DFT results

Bi3Pb7Te8 in P-3m1
functional: DFT-r2SCAN
volume: 34.7 Å3/atom

Ce6Cu2ZrO16 in Fddd
functional: r2SCAN+U
compression modulus: 162 GPa